Computed values

derived from r2SCAN and from diffusion Monte Carlo on cohesion (with LDA's fixed nodes) run on Al4 O8 Si1 (C2/m, no. 12) finished: DMC cohesive energy density = 0.675 eV/Å³